First-principles data

## [MoO(O<sub>2</sub>)<sub>3</sub>]²⁻(aq), roughly pentagonal bipyramidal, singlet, ligand bound by 6 O; ligand, in any protonation state: peroxide
B3LYP-D4/C-PCM with 12 explicit outer waters results
mean coordination bond length ⟨Mo–O_lig⟩: 1.997 Å
average Mo=O bond length: 1.697 Å
number of hydrogen bonds donated to outer-sphere water molecules: 0.00
count of accepted hydrogen bonds from outer-sphere water: 7

## aqueous [MoO2(O2)(H2O)2], roughly trigonal prismatic, singlet, ligand bound by 2 O; ligand, in any protonation state: peroxide
B3LYP-D4/C-PCM with 12 explicit outer waters results
mean coordination bond length ⟨Mo–O_lig⟩: 1.943 Å
average Mo=O bond length: 1.732 Å
mean Mo–O(H2O) bond length: 2.161 Å
number of hydrogen bonds donated to outer-sphere water molecules: 4
count of accepted hydrogen bonds from outer-sphere water: 3